Calculated properties

Within r²SCAN, interstitial O in amorphous In-Ga-Zn oxide (In:Ga:Zn = 10:1:1) (at a site where it rests at charge 0 as a peroxide ion, with O bonded to In at 2.23 Å, In at 2.25 Å, and O bonded to Zn at 1.97 Å, In at 2.26 Å, In at 2.41 Å, Fermi level at the conduction band minimum, against ½O2) (remark: a learned potential made the glass; not checked against measurements, and a related check on crystals missed; one site in one model) is found to have a ΔE_f (charge -2) of 0.06 eV. Within HSE06 (relaxed in HSE06), interstitial O in amorphous InGaZnO4 of low density (5.53 g/cm³) (at a site where it rests at charge 0 as a peroxide ion, with O bonded to Zn at 2.06 Å, Ga at 2.28 Å, In at 2.38 Å, and O bonded to Zn at 2.01 Å, In at 2.19 Å, Fermi level at the conduction band minimum, against ½O2) (remark: a learned potential made the glass; not checked against measurements, and a related check on crystals missed; one site in one model) is found to have a ΔE_f (charge 0) of 0.79 eV, a ΔE_f (charge -1) of -0.06 eV and a ΔE_f (charge -2) of -1.03 eV. H_i near the interface of In₀.₅Ga₀.₅P grown pseudomorphically on GaAs(001) (0.4 Å into the GaAs from interface 1, bonded to 1 P at charge +1, bonded to 1 Ga at charge -1, Fermi level at the VBM of GaAs, against H2 molecules) was studied in HSE (remark: one site in one model; not checked against measurements), where its ΔE_f, charge state +1 equals 0.61 eV and its ΔE_f, charge state 0 equals 1.80 eV. CCCH(O)O on Ir(100) was studied in RPBE//rev-vdW-DF2 (remark: the same calculation in rev-vdW-DF2 missed its lab check), where its energy of formation from CH₄(g), H₂O(g) and H₂(g) equals 6.58 eV. SiH₂SiH₂ on nickel-terminated δ-Ni₂Si(100) (axes b < a < c) with a pre-existing silicon coverage of 13.4 atoms per nm² (1.05 nm² cell) was studied in r2SCAN+rVV10//rev-vdW-DF2 (remark: the same calculation in rev-vdW-DF2 missed its lab check on clean surfaces; the surface itself rearranges), where its formation energy with SiH₄(g) and H₂(g) as reference states equals -1.22 eV and its weakening of adsorption relative to the clean surface (positive if weaker) equals 1.58 eV. O atom adsorbed on Ru(0001) at a F precoverage of 11.8 nm⁻² (1.02 nm² cell) was studied in RPBE//rev-vdW-DF2 (remark: the same calculation in rev-vdW-DF2 missed its lab check on clean surfaces), where its formation energy with H₂O(g) and H₂(g) as reference states equals 1.11 eV and its weakening of adsorption relative to the clean surface (positive if weaker) equals 1.29 eV. Within r2SCAN+rVV10//rev-vdW-DF2, Al(hfac)I adsorbed on Al/Cu-terminated η2-CuAl(001) (axes b < c < a) (hfac: hexafluoroacetylacetonate) (remark: the same calculation in rev-vdW-DF2 missed its lab check) is found to have an energy of formation with respect to Al(s), HI(g), H₂O(g), CH₄(g), HF(g) and H₂(g) of 4.64 eV. Within optB88-vdW//rev-vdW-DF2, Al(C2H5)Cp adsorbed on Al-terminated Ni2Al3(10-11) (remark: the same calculation in rev-vdW-DF2 missed its lab check; an adsorbate's ring lies on the surface, and has nearly left its metal) is found to have a formation energy relative to Al(s), CH₄(g) and H₂(g) of 5.40 eV.